Calculated properties

Calculations on Ag10InSn (space group C2/m) with PET-OMat-S (machine-learned potential) yield a frequency of the lowest Γ-point optical mode (negative values denote imaginary frequencies) of 54.65 cm⁻¹. With WC, we obtain for TiSi2C3 (space group P3m1) (remark: doubtful) a me* of 0.99 m_0. With r2SCAN, we obtain for intermetallic SrRhSn (space group P4/nmm) (+2% uniaxial strain along [110]) a mean ε_trans of -0.615 %. Calculations on the palladium silicide Pd3Si (space group Pm-3m) (on the lattice of Ni3Si) with HSE06 yield a frequency of the lowest Γ-point optical mode (negative values denote imaginary frequencies) of 233.1 cm⁻¹.